Computed values

crystal	symmetry	method	average volume per atom [Å³ per atom]
LaRuZn4	No. 216	OFR2	16.4
In2Al3AsP4	No. 160	HISS	22.6
WFe3Ni4	No. 139	DFT-PBEsol	11.1
BaPtIrSi2	I-4m2	DFT (LDA)	19.6